{"formula": "the reaction Ru(tmm)* → Ru* + tmm* on Ru(10-11)", "case": "tmm: trimethylenemethane", "xc": "r2SCAN+rVV10//rev-vdW-DF2", "remark": "the same calculation in rev-vdW-DF2 missed its lab check; an earlier saddle may be higher", "activation energy from the adsorbed reactant [eV]": 0.36}